First-principles data

crystal & case & theory & energy relative to the unstrained cell [meV/atom] & uniaxial stress, positive in tension [N/m] \\
\hline
ScSb3Se2Te4 & sheet, +4.8% uniaxial strain in its plane, at right angles to a shortest lattice vector & PET-OMAD-S+D3(BJ) (machine-learned potential) & 9.108 & 2.054 \\